Computed values

| compound | symmetry | method | E_form [eV atom⁻¹] |
|---|---|---|---|
| K2Mg3PbP4 | C222, orthorhombic | GGA-PBEsol | -0.40 |
| Rb2AlH5 | P4/mmm, tetragonal | RPA@r2SCAN | -0.32 |